{"compound": "Pb₄Sn₃Te₇", "space_group": "R3m, #160", "method": "r2SCAN", "mean atomic volume [Å^3/atom]": 34}
{"compound": "HgSnN2", "space_group": "I-42d", "method": "optB88-vdW", "mean atomic volume [Å^3/atom]": 17}
{"compound": "NbWCo₁₀", "space_group": "P312, #149", "method": "r2SCAN", "mean atomic volume [Å^3/atom]": 12}
{"compound": "TiFePt₂", "space_group": "I4/mmm, #139", "method": "HSE06", "mean atomic volume [Å^3/atom]": 15}
{"compound": "C5Cl3BrOS", "space_group": "P21/c", "method": "SevenNet-l3i5+D3(BJ) (machine-learned potential)", "mean atomic volume [Å^3/atom]": 20}
{"compound": "MgMnAu₂", "space_group": "Fm3̄m, #225", "method": "PBEsol", "mean atomic volume [Å^3/atom]": 16}
{"compound": "Ba2IrO4", "space_group": "I4/mmm", "system": "-2% biaxial strain in the (001) plane", "method": "PET-OMat-S (machine-learned potential)", "mean atomic volume [Å^3/atom]": 15}
{"compound": "Sc₂InS", "space_group": "R3m, #160", "method": "N12", "mean atomic volume [Å^3/atom]": 20}
{"compound": "ScSi", "space_group": "Pnma, #62", "method": "r²SCAN+SOC", "mean atomic volume [Å^3/atom]": 18}
{"compound": "BeHg3SeTe3", "space_group": "Amm2", "method": "MACE-MPA-0+D3(BJ) (machine-learned potential)", "mean atomic volume [Å^3/atom]": 30}
{"compound": "tetragonal CsSnBr₃", "system": "under biaxial strain of -1.5% in the (001) plane", "method": "PBEsol", "mean atomic volume [Å^3/atom]": 37}
{"compound": "Mo₂Pt₃", "space_group": "P3m1, #156", "system": "at a pressure of 12 GPa", "method": "EAM (force field)", "mean atomic volume [Å^3/atom]": 15}